First-principles data

| Crystal | Symmetry | Case | Functional | d_min(Ca–N), q = 0 [Å] | Distance of the Ca atom from the lattice site, charge 0 [Å] | d_min(Ca–N), q = -1 [Å] | Distance of the Ca atom from the lattice site, charge -1 [Å] |
|---|---|---|---|---|---|---|---|
| wurtzite InN | P63mc | Ca on In's site | DD-RSH-CAM | 2.28 | 0.09 | 2.28 | 0.01 |